Simulation summary

According to hybrid DFT (HSE06), a (010) film of Mg2BN2Br (about 10 Å thick) has a calculated energy band gap of 3.48 eV.
According to DFT (r2SCAN), a (11-20)-oriented surface of RaPbTeO6 (space group P312, no. 149) (5.5 Å slab) has a calculated direct gap E_g,dir of 2.039 eV.
At the optB88-vdW level, IrSn2 (space group Fm-3m, no. 225) shows an electronic DOS in a window of about ±0.4 eV centered on the Fermi energy of 0.455 states/eV per atom.
At the DFT (r2SCAN) level, a (101)-oriented surface of ZrAu (space group P4/mmm, no. 123) (9.8 Å slab) shows a calculated energy band gap of 0.00 eV.
At the SevenNet-0 (machine-learned potential) level, Pd at the Cu position in LaCu2Al3 (space group P6/mmm, no. 191) (1-in-18 replacement) shows a ΔE_sub of -1.15 eV.
According to rVV10, a (100)-oriented surface of BaMgPt2Al (space group I-4m2, no. 119) (8.6 Å slab) (remark: doubtful: it includes the strain energy of another functional's geometry) has an E_surf of 1.04 J m⁻².
At the HSEsol level, W at the Ti position in Ti2NbTa2C5 (space group R-3m, no. 166) (1-in-8 replacement) shows an electronic DOS in a window of about ±0.4 eV centered on the Fermi energy of 0.254 states/eV per atom.
At the TM level, the neutral Ga vacancy (site 5 of 5) in In2Ga5Sb7 (space group P1, no. 1) (vs. pure elements, 28 atoms/cell) (remark: doubtful: it includes the strain energy of another functional's geometry) shows a formation energy of 2.03 eV.
According to PBEsol+DMFT, ordered Zr0.5Ti0.5Se0.5Te1.5 (space group Pm, no. 6) has a largest lasting magnetic moment of any d shell in the paramagnetic regime of 0.126 μB and a largest instantaneous d-shell magnetic moment of 1.508 μB.
At the vdW-DF-cx level, LaCuP (space group Cmcm, no. 63) shows an electronic DOS in a window of about ±0.4 eV centered on the Fermi energy of 0.611 states/eV per atom.
According to HSEsol, Pb at the Sc position in a sheet of ScPS4 (1-in-6 replacement) has a conduction band minimum below the vacuum level of 6.22 eV.
According to DFT-PBEsol, V7Sn (space group I4/mmm, no. 139) (remark: without LO-TO splitting) has a top zone-centre optical mode of 297 cm⁻¹.
According to hybrid DFT (HSE06), a (001)-oriented surface of NiV2O6 (space group C2/c, no. 15) (10.6 Å slab) has a magnetic moment of 0.22 μB/atom.
At the DD-RSH-CAM level, the neutral Al vacancy (site 2 of 2) in BiFeAl2O6 (space group R3, no. 146) (cell size N_atoms = 40) (remark: not the ground state) shows a calculated maximum bandgap in the neighbourhood of the Fermi energy of 2.485 eV, a calculated E_gap (HOMO-LUMO) of 0.472 eV, a total spin moment per cell of 17 μB and a highest spin magnetic moment among all atomic sites of 4.360 μB.
At the hybrid DFT (HSE06) level, the (100) surface of CaPt2AlSi (space group P4/nmm) (4.1 Å film) shows a calculated energy band gap of 0.00 eV.
At the DFT-PBEsol level, Zr5Zn (space group P4/mmm) shows an electronic DOS in a window of about ±0.4 eV centered on the Fermi energy of 1.147 states/eV per atom.
According to hybrid DFT (HSE06), the (11-20) surface of FrLuS2 (space group R-3m) (6.0 Å film) has a calculated direct gap E_g,dir of 2.577 eV.
At the BLYP level, a (11-20)-oriented surface of CrTi2ZrN4 (space group R3m, no. 160) (4.6 Å slab) (remark: doubtful: it includes the strain energy of another functional's geometry) shows an E_surf of 2.27 J m⁻².
At the DFT-PBEsol level, In at the W position in MoPt2-type WPt2 (1-in-9 replacement) shows an electronic DOS in a window of about ±0.4 eV centered on the Fermi energy of 0.517 states/eV per atom.
At the MACE-MPA-0 (machine-learned potential) level, a (001)-oriented surface of MnP-type NiSi (5.5 Å slab) shows an E_surf of 1.81 J m⁻².
According to DFT (r2SCAN), Sc2ZrN3 (space group P-3m1, no. 164) has an electronic DOS in a window of about ±0.2 eV centered on the Fermi energy of 0.167 states/eV per atom.
According to DFT (r2SCAN), a (11-20)-oriented surface of ordered In0.25Al0.75P0.75Sb0.25 (space group R3m, no. 160) (6.1 Å slab) has an ionization potential of 5.32 eV.
According to r2SCAN+rVV10, a (11-20)-oriented surface of MoRu2Co (space group P-6m2, no. 187) (4.0 Å slab) has an electronic DOS in a window of about ±0.2 eV centered on the Fermi energy of 0.753 states/eV per atom, a spin polarisation of the electronic states near the Fermi level of -21.39 % and a highest spin magnetic moment among all atomic sites of 2.130 μB.
According to HISS, ScAg4 (space group I4/m) has an electronic DOS in a window of about ±0.4 eV centered on the Fermi energy of 0.282 states/eV per atom.